First-principles data

PBE0-D3(BJ) on r2SCAN+rVV10 geometries predicts that the reaction Si-C + CH3OH → Si-OCH3 + H-C of one molecule with one Si-C bond in hydrogenated amorphous silicon carbide (SiC:H) with 42% H (modelled as Si40C44H60) (at one 1.89 Å bond picked for a low product, with the attacked Si bonded to 4 C, and the leaving C to 1 H and 3 Si at angles of 84°, 113° and 116° to the bond) (remark: not checked against measurements; the glass is a bond-switching model) has an energy of the molecule beside the bond before it reacts (relative to the free gas and the empty glass) of -0.03 eV.

rev-vdW-DF2 on r2SCAN+rVV10 geometries gives the reaction Si-H + CH3OH → Si-OCH3 + H2 of one molecule with one Si-H bond in H$_{12}$Si$_{108}$ model of a-Si:H with 10% H (one 1.5 Å Si–H bond picked for a low transition state, attacked Si bonded to H at 1.50 Å and Si at 2.32, 2.36 and 2.37 Å, leaving H bonded to 1 Si) (remark: not checked against measurements; a learned potential made the glass; other bonds change too; some cells of the glass have a lower form) an energy of the molecule beside the bond before it reacts (relative to the free gas and the empty glass) of -0.27 eV.

r2SCAN+rVV10 gives the reaction Si-O + HCl → Si-Cl + H-O of one molecule with one Si-O bond in amorphous phase of Si$_4$O$_5$N$_2$ (single site chosen for a low-energy TS and product: bond length 1.64 Å, Si under attack bound to 3 O and 1 N, departing O bound to 2 Si with a bond angle of 94°) (remark: not checked against measurements; a learned potential made the glass) an energy of the molecule beside the bond before it reacts (relative to the free gas and the empty glass) of -0.49 eV.

rev-vdW-DF2 on r2SCAN+rVV10 geometries predicts that the reaction Zn-O + H2 → Zn-H + H-O of one molecule with one Zn-O bond in amorphous phase of ZnSnO$_3$ (at one 2 Å bond chosen for a low-energy saddle point, where the Zn under attack has 4 O neighbours and the leaving O has 1 Zn and 2 Sn, its other bonds lying at 102° and 117° to this one) (remark: not checked against measurements; a learned potential made the glass; other bonds change too; the search is unsure in glasses with a metal) has an energy of the molecule beside the bond before it reacts (relative to the free gas and the empty glass) of 0.74 eV.

PBE0-D3(BJ) on r2SCAN+rVV10 geometries predicts that the reaction Ge-Se + HBr → Ge-Br + H-Se of one molecule with one Ge-Se bond in amorphous phase of GeSe$_2$ (for one 2.5 Å Ge–Se bond chosen for its low-energy transition state, attacked Ge coordinated by 3 Se, leaving Se by 2 Ge, Ge–Se–Ge angle 93°) (remark: not checked against measurements; a learned potential made the glass) has an energy of the molecule beside the bond before it reacts (relative to the free gas and the empty glass) of -0.50 eV.

r2SCAN on r2SCAN+rVV10 geometries predicts that the reaction B-C + HBr → B-Br + H-C of one molecule with one B-C bond in amorphous SiBCN with 8% H (modelled as Si28B24N54C8H10) (at one 1.61 Å bond picked for a low transition state and for a low product, with the attacked B bonded to 2 N and 1 C, and the leaving C to 4 B at angles of 109°, 111° and 118° to the bond) (remark: not checked against measurements; the glass is a bond-switching model; this glass's gap and easiest reactions may be those of defects) has an energy of the molecule beside the bond before it reacts (relative to the free gas and the empty glass) of -0.40 eV.

r2SCAN on r2SCAN+rVV10 geometries gives the reaction Al-O + NH3 → Al-NH2 + H-O of one molecule with one Al-O bond in amorphous phase of Al$_3$O$_3$N (at one 1.78 Å bond picked for a low transition state and for a low product, with the attacked Al bonded to 4 O and 1 N, and the leaving O to 3 Al at angles of 131° and 134° to the bond) (remark: not checked against measurements; a learned potential made the glass; other bonds change too; the search is unsure in glasses with a metal) an energy of the molecule beside the bond before it reacts (relative to the free gas and the empty glass) of 0.70 eV.

r2SCAN+rVV10 predicts that the reaction Sn-O + NH3 → Sn-NH2 + H-O of one molecule with one Sn-O bond in amorphous phase of SnO$_2$ (one bond chosen for a low-lying TS, d(Sn–O) = 2.05 Å, ∠Sn–O–Sn = 106° and 126° from this bond, 5 O on the attacked Sn, 3 Sn on the leaving O) (remark: not checked against measurements; a learned potential made the glass; other bonds change too; the search is unsure in glasses with a metal) has an energy of the molecule beside the bond before it reacts (relative to the free gas and the empty glass) of -0.35 eV.

r2SCAN+rVV10 predicts that the reaction Al-O + H2 → Al-H + H-O of one molecule with one Al-O bond in amorphous phase of HfAl$_2$O$_5$ (single typical site: bond length 1.82 Å, Al under attack with 5 O neighbors, departing O with 3 Al neighbors and angles to the bond of 98° and 132°) (remark: not checked against measurements; a learned potential made the glass; other bonds change too; the search is unsure in glasses with a metal) has an energy of the molecule beside the bond before it reacts (relative to the free gas and the empty glass) of 1.14 eV.

rev-vdW-DF2 on r2SCAN+rVV10 geometries gives the reaction Ga-O + NH3 → Ga-NH2 + H-O of one molecule with one Ga-O bond in amorphous phase of InGaZnO$_4$ (for cleavage of one typical Ga–O bond of length 1.84 Å, Ga center bound to 4 O, departing O bound to 2 Ga and 1 Zn, angles at O of 111° and 113° to the bond) (remark: not checked against measurements; a learned potential made the glass; other bonds change too; the search is unsure in glasses with a metal) an energy of the molecule beside the bond before it reacts (relative to the free gas and the empty glass) of 1.31 eV.

rev-vdW-DF2 on r2SCAN+rVV10 geometries gives the reaction As-As + HCl → As-Cl + H-As of one molecule with one As-As bond in amorphous As2Se3 (at one 2.52 Å bond picked as typical, with the attacked As bonded to 2 Se and 1 As, and the leaving As to 2 Se and 1 As at angles of 93° and 106° to the bond) (remark: not checked against measurements; a learned potential made the glass) an energy of the molecule beside the bond before it reacts (relative to the free gas and the empty glass) of -0.33 eV.

r2SCAN+rVV10 gives the reaction Si-O + NH3 → Si-NH2 + H-O of one molecule with one Si-O bond in amorphous CaMgSi2O6 (at one 1.68 Å bond picked as typical, with the attacked Si bonded to 4 O, and the leaving O to 2 Si and 1 Ca at angles of 89° and 124° to the bond) (remark: not checked against measurements; a learned potential made the glass; other bonds change too; the search is unsure in glasses with a metal; includes a lasting rearrangement of the glass) an energy of the molecule beside the bond before it reacts (relative to the free gas and the empty glass) of 1.41 eV.

PBE0-D3(BJ) on r2SCAN+rVV10 geometries gives the reaction Si-C + H2S → Si-SH + H-C of one molecule with one Si-C bond in amorphous SiOCN with 11 at.% H (Si$_{40}$O$_{40}$N$_{18}$C$_{10}$H$_{14}$ model) (one 2.03 Å Si–C bond chosen for a low transition state, attacked Si bonded to 1 O, 1 N and 2 C, leaving C bonded to 4 Si at 99°, 115° and 116° to the bond) (remark: not checked against measurements; the glass is a bond-switching model) an energy of the molecule beside the bond before it reacts (relative to the free gas and the empty glass) of -0.63 eV.